Compound & Space group & System & Theory & Hole mobility at room temperature (AMSET) [cm²/Vs] & Seebeck coefficient calculated with AMSET at room temperature and a hole concentration of 10¹⁹ cm⁻³ [μV K⁻¹] & AMSET-calculated p-type power factor maximized over carrier concentration at room temperature [μW/(cm K²)] \\
\hline
Ge3Si & P-4m2 & temperature: 300, carriers: holes, doping: 19 & AMSET in r2SCAN with spin-orbit coupling & 4867 & 250 & 47.9 \\